Relaxed structures from a DFT study of B on Al's site next to Hf on Al's site in AlN (P63mc)

They can include metastable forms, forms that only their symmetry keeps from distorting, and reference structures, such as a clean host or a free molecule. Many lattices were held, and may come from another functional. Learned potentials proposed many of the starting structures, and made any amorphous part.

A supercell with the defect (34 Al, 1 B, 1 Hf and 36 N atoms, charge +1), relaxed in r2SCAN:
72
Lattice="-7.7678 -2.6908 -4.9789 7.7678 2.6908 -4.9789 4.6607 -8.0725 4.9789" pbc="T T T"
N -1.558 -0.896 -8.069
N 1.583 -0.907 -7.958
Al -0.032 -1.818 -7.507
N -1.57 -4.5 -5.62
N 4.68 -4.521 -5.578
N 1.582 -4.439 -5.562
N -0.094 -1.852 -5.601
N -3.131 -1.807 -5.623
N 3.415 -1.77 -5.549
N 4.661 0.69 -5.501
Hf 1.622 -0.895 -5.065
Al 1.571 -6.262 -4.978
Al 4.646 -6.302 -4.978
Al -3.096 -3.585 -5.001
Al -0.033 -3.637 -4.976
Al 3.185 -3.604 -4.969
Al -1.615 -0.905 -4.977
Al 6.199 1.745 -4.976
B 4.737 -0.918 -4.95
N 4.671 -0.905 -3.285
N -4.651 -6.274 -3.081
N -1.554 -6.258 -3.07
N 1.557 -6.271 -3.08
N 4.647 -6.278 -3.085
N 7.804 -6.276 -3.078
N -3.081 -3.581 -3.129
N -0.012 -3.59 -3.068
N 3.112 -3.586 -3.08
N 6.214 -3.603 -3.084
N -1.563 -0.914 -3.067
N 7.773 -0.907 -3.087
N 1.559 -0.892 -3.023
Al 6.207 -1.8 -2.552
Al 4.657 0.876 -2.555
Al -3.1 -7.18 -2.493
Al 0 -7.16 -2.49
Al 3.1 -7.18 -2.49
Al 6.222 -7.124 -2.542
Al -4.564 -4.496 -2.505
Al -1.579 -4.466 -2.453
Al 1.551 -4.482 -2.49
Al 4.662 -4.488 -2.485
Al 7.78 -4.477 -2.492
Al -3.104 -1.84 -2.455
Al -0.018 -1.807 -2.455
Al 3.157 -1.8 -2.508
Al 9.33 -1.784 -2.491
N -1.552 -9.875 -0.551
N 3.102 -7.181 -0.582
N -0.016 -7.147 -0.59
N 6.215 -7.03 -0.635
N 1.526 -4.474 -0.591
N 4.644 -4.466 -0.588
N 7.795 -4.478 -0.587
N 10.858 -4.521 -0.591
N 0.016 -1.788 -0.561
N 3.117 -1.782 -0.606
N -1.693 -4.382 -0.518
Al 0.006 -8.955 -0.007
Al -1.582 -6.252 0.003
Al 1.543 -6.266 0.003
Al 7.819 -6.265 0.009
Al 4.624 -6.234 0.009
Al -0.034 -3.581 0.007
Al 3.091 -3.576 -0.007
Al 6.212 -3.589 -0.005
Al 1.572 -0.902 0.026
N 1.561 -6.267 1.902
N 4.662 -6.287 1.904
N 7.759 -6.273 1.898
Al 3.099 -7.184 2.49
Al 6.215 -7.147 2.533

A supercell with the defect (34 Al, 1 B, 1 Hf and 36 N atoms, charge +1), relaxed in HSE06:
72
Lattice="-7.7678 -2.6908 -4.9789 7.7678 2.6908 -4.9789 4.6607 -8.0725 4.9789" pbc="T T T"
N -1.558 -0.896 -8.069
N 1.584 -0.907 -7.958
Al -0.031 -1.818 -7.507
N -1.57 -4.5 -5.621
N 4.68 -4.521 -5.578
N 1.582 -4.438 -5.561
N -3.131 -1.807 -5.624
N -0.089 -1.85 -5.598
N 3.418 -1.763 -5.544
N 4.661 0.681 -5.498
Hf 1.623 -0.894 -5.063
Al 1.571 -6.261 -4.978
Al 4.645 -6.302 -4.979
Al -3.096 -3.585 -5.002
Al -0.033 -3.637 -4.977
Al 3.187 -3.602 -4.969
Al -1.615 -0.905 -4.977
B 4.732 -0.917 -4.951
Al 6.199 1.743 -4.977
N 4.671 -0.905 -3.293
N -4.651 -6.273 -3.081
N -1.554 -6.258 -3.07
N 1.557 -6.271 -3.08
N 4.647 -6.279 -3.085
N 7.804 -6.276 -3.077
N -3.081 -3.581 -3.13
N -0.013 -3.591 -3.068
N 3.112 -3.586 -3.08
N 6.214 -3.603 -3.084
N -1.564 -0.914 -3.066
N 7.773 -0.907 -3.087
N 1.56 -0.891 -3.027
Al 6.206 -1.8 -2.555
Al 4.658 0.875 -2.557
Al -3.1 -7.18 -2.494
Al 0.001 -7.159 -2.49
Al 3.099 -7.18 -2.489
Al 6.222 -7.124 -2.543
Al -4.562 -4.495 -2.504
Al -1.58 -4.466 -2.451
Al 1.551 -4.482 -2.49
Al 4.662 -4.488 -2.485
Al 7.78 -4.476 -2.492
Al -3.104 -1.842 -2.453
Al -0.018 -1.807 -2.456
Al 3.159 -1.8 -2.51
Al 9.33 -1.784 -2.491
N -1.552 -9.875 -0.551
N 3.101 -7.181 -0.582
N -0.017 -7.146 -0.589
N 6.214 -7.034 -0.633
N 1.525 -4.474 -0.59
N 4.643 -4.465 -0.587
N 7.795 -4.479 -0.587
N 10.857 -4.523 -0.591
N 0.017 -1.787 -0.562
N 3.117 -1.781 -0.608
N -1.7 -4.379 -0.516
Al 0.006 -8.954 -0.007
Al -1.584 -6.25 0.003
Al 1.543 -6.265 0.002
Al 7.82 -6.266 0.009
Al 4.624 -6.234 0.009
Al -0.037 -3.581 0.007
Al 3.091 -3.575 -0.008
Al 6.212 -3.588 -0.005
Al 1.573 -0.903 0.025
N 1.561 -6.267 1.902
N 4.661 -6.288 1.905
N 7.76 -6.273 1.898
Al 3.098 -7.185 2.49
Al 6.215 -7.146 2.533

A supercell with the defect (34 Al, 1 B, 1 Hf and 36 N atoms, charge +1), relaxed in PBEsol:
72
Lattice="-7.7678 -2.6908 -4.9789 7.7678 2.6908 -4.9789 4.6607 -8.0725 4.9789" pbc="T T T"
N -1.558 -0.895 -8.069
N 1.585 -0.909 -7.956
Al -0.031 -1.817 -7.507
N -1.57 -4.5 -5.623
N 4.68 -4.521 -5.579
N 1.583 -4.436 -5.561
N -0.091 -1.85 -5.598
N -3.132 -1.808 -5.625
N 3.424 -1.759 -5.541
N 4.662 0.673 -5.495
Hf 1.623 -0.895 -5.067
Al 1.571 -6.259 -4.978
Al 4.644 -6.303 -4.979
Al -3.096 -3.585 -5.002
Al -0.033 -3.637 -4.976
Al 3.185 -3.599 -4.97
Al -1.615 -0.905 -4.976
B 4.731 -0.914 -4.951
Al 6.197 1.742 -4.978
N 4.671 -0.905 -3.299
N -4.652 -6.273 -3.081
N -1.554 -6.257 -3.07
N 1.557 -6.271 -3.08
N 4.646 -6.279 -3.084
N 7.807 -6.276 -3.076
N -3.08 -3.581 -3.129
N -0.013 -3.591 -3.067
N 3.112 -3.585 -3.079
N 6.214 -3.604 -3.084
N -1.564 -0.914 -3.065
N 7.773 -0.907 -3.087
N 1.56 -0.891 -3.03
Al 6.204 -1.799 -2.556
Al 4.658 0.872 -2.558
Al -3.1 -7.18 -2.495
Al 0.001 -7.16 -2.491
Al 3.099 -7.181 -2.489
Al 6.223 -7.125 -2.545
Al -4.563 -4.495 -2.501
Al 1.552 -4.481 -2.491
Al 4.662 -4.489 -2.485
Al 7.779 -4.476 -2.492
Al -3.103 -1.842 -2.451
Al -0.016 -1.806 -2.457
Al 3.16 -1.797 -2.513
Al 9.33 -1.783 -2.491
Al -1.579 -4.466 -2.448
N 3.101 -7.182 -0.581
N -0.018 -7.145 -0.589
N 6.214 -7.033 -0.634
N 1.525 -4.473 -0.59
N 4.643 -4.466 -0.586
N 7.795 -4.48 -0.586
N 10.856 -4.524 -0.591
N 0.018 -1.786 -0.561
N 3.117 -1.78 -0.609
N -1.552 -9.876 -0.549
N -1.704 -4.376 -0.513
Al 0.007 -8.954 -0.008
Al 1.543 -6.265 0.002
Al 7.823 -6.269 0.008
Al -1.584 -6.248 0.001
Al 4.623 -6.236 0.01
Al -0.037 -3.582 0.005
Al 3.09 -3.574 -0.008
Al 6.213 -3.589 -0.005
Al 1.574 -0.903 0.03
N 1.561 -6.266 1.903
N 4.661 -6.288 1.906
N 7.76 -6.273 1.899
Al 3.098 -7.185 2.489
Al 6.215 -7.147 2.533

A supercell with the defect (34 Al, 1 B, 1 Hf and 36 N atoms, charge +1), relaxed in RPBE:
72
Lattice="-7.7678 -2.6908 -4.9789 7.7678 2.6908 -4.9789 4.6607 -8.0725 4.9789" pbc="T T T"
N -1.56 -0.895 -8.069
N 1.584 -0.909 -7.956
Al -0.033 -1.818 -7.51
N -1.571 -4.501 -5.623
N 4.682 -4.523 -5.579
N 1.583 -4.435 -5.56
N -0.097 -1.853 -5.6
N -3.133 -1.807 -5.626
N 3.428 -1.766 -5.545
N 4.66 0.677 -5.497
Hf 1.623 -0.896 -5.065
Al 1.572 -6.258 -4.978
Al 4.643 -6.304 -4.979
Al -3.095 -3.584 -5.003
Al -0.034 -3.638 -4.976
Al 3.187 -3.601 -4.971
Al -1.617 -0.906 -4.976
B 4.733 -0.916 -4.951
Al 6.196 1.743 -4.979
N 4.67 -0.905 -3.294
N -4.652 -6.274 -3.081
N -1.554 -6.257 -3.07
N 1.558 -6.271 -3.08
N 4.645 -6.279 -3.085
N 7.807 -6.275 -3.076
N -3.079 -3.58 -3.131
N -0.012 -3.591 -3.067
N 3.111 -3.585 -3.079
N 6.214 -3.604 -3.084
N -1.564 -0.914 -3.065
N 7.773 -0.909 -3.087
N 1.559 -0.891 -3.019
Al 6.204 -1.799 -2.555
Al 4.657 0.873 -2.558
Al -3.099 -7.18 -2.495
Al 0.001 -7.16 -2.492
Al 3.099 -7.181 -2.489
Al 6.223 -7.123 -2.547
Al -4.561 -4.496 -2.504
Al 1.552 -4.481 -2.491
Al 4.662 -4.488 -2.485
Al 7.78 -4.476 -2.493
Al -3.103 -1.841 -2.451
Al -0.017 -1.807 -2.454
Al 3.16 -1.798 -2.508
Al 9.33 -1.783 -2.491
Al -1.578 -4.466 -2.449
N 3.101 -7.182 -0.581
N -0.017 -7.145 -0.59
N 6.215 -7.026 -0.637
N 1.525 -4.473 -0.591
N 4.643 -4.465 -0.587
N 7.796 -4.477 -0.587
N 10.856 -4.524 -0.591
N 0.017 -1.787 -0.559
N 3.117 -1.781 -0.606
N -1.552 -9.876 -0.546
N -1.699 -4.379 -0.515
Al 0.007 -8.953 -0.008
Al 1.544 -6.265 0.002
Al 7.824 -6.266 0.007
Al -1.582 -6.249 0
Al 4.623 -6.234 0.009
Al -0.036 -3.583 0.005
Al 3.09 -3.575 -0.008
Al 6.212 -3.589 -0.005
Al 1.573 -0.903 0.03
N 1.561 -6.266 1.903
N 4.662 -6.289 1.906
N 7.759 -6.273 1.899
Al 3.098 -7.185 2.489
Al 6.215 -7.146 2.536
